Calculated properties

With PBEsol on rescaled r2SCAN geometries, we obtain for a free-standing 0.24 nm thick (111) film of Au [Fm-3m] (1 atomic layer, 300 K, current along [1-21]) (remark: not checked against measurements) a ballistic conductance divided by width (Gb/W) of 2.88 G₀/nm, a Sharvin conductance per unit area of 0.948 ×10¹⁵ S/m², a bulk-normalized ballistic conductance per area of 1.07 and a CRTA conductivity divided by the bulk value at identical τ of 1.32.
Calculations on a single Pd adatom on free-standing pristine monolayer 1H-MoS2 under 2% biaxial tensile strain with rev-vdW-DF2 on r2SCAN+rVV10 geometries (remark: the same calculation in r2SCAN+rVV10 missed its lab check) yield a −ΔE_ads at the most stable site, relative to the free atom of 2.46 eV and an energy of the transition state for crossing the sheet, with the free atom as zero of 1.75 eV.
Calculations on a Zn atom (neighbours O at 1.88 and 1.98 Å; H at 1.69 Å; nearest metal In at 2.66 Å; 1.69 Å from the defect) at an O vacancy holding one H (charge -1; as H on metal; the missing O was bonded to 2 In and 1 Zn; nearest metals Zn at 1.8 Å, In at 2.3 Å, In at 2.3 Å, Ga at 3.2 Å and Ga at 3.7 Å) in amorphous InGaZnO4 of low density (4.75 g/cm³) with r²SCAN (remark: such values missed their lab check; a learned potential made the glass; metals trap two of the electrons, and in HSE06 such forms are almost never as stable as charge +1) yield a ⁶⁷Zn NMR quadrupolar coupling parameter C_Q of 28.7 MHz and an asymmetry ηQ of the quadrupole coupling tensor of 0.80.
Calculations on Ni vacancy in Ni5Al3 [Cmmm] (the 4h Ni site, with the a axis shorter than b) with r2SCAN + defect scattering theory (remark: not checked against measurements) yield an isotropic average of the dilute-limit defect resistivity per at.% of 18.6 μΩ cm per at.%, a dρ_0,a/dc (c → 0) of 13.8 μΩ cm per at.%, a b-axis residual resistivity per atomic percent in the dilute limit of 27.4 μΩ cm per at.% and an out-of-plane (c-axis) residual resistivity per at.%, dilute limit of 14.7 μΩ cm per at.%.